First-principles data

formula	symmetry	method	remark	result
MnAlSiO5	Pnnm	PBEsol+DMFT at 600 K with no U on the anions, paramagnetic, at long wavelengths	-	zero-frequency electronic refractive index n(0) within DMFT 1.819
LaAu₂Zn₃(21-31) surface	P6/mmm	r2SCAN meta-GGA	-	surface energy γ 1.08 J/m²
InAsS₄	P2/m	r2SCAN+rVV10	without scattering by electrons	lattice thermal conductivity along the a axis at 300 K from the Boltzmann transport equation with r2SCAN 6.92 W/(m K); κ_ph(300 K) parallel to b from the Peierls–Boltzmann equation at the r²SCAN level 6.58 W/(m K); κ_L along c at 300 K (r2SCAN-BTE) 1.65 W/(m K); r2SCAN-BTE orientationally averaged lattice thermal conductivity at 300 K in the isotopically pure limit 5.06 W/(m K); lattice contribution to the thermal conductivity at 300 K, maximized over direction (Boltzmann equation, r2SCAN functional) 6.92 W/(m K)
Na₂TlCl₃	Pmc2₁	optB86b-vdW	-	mean atomic volume 25.5 A^3/atom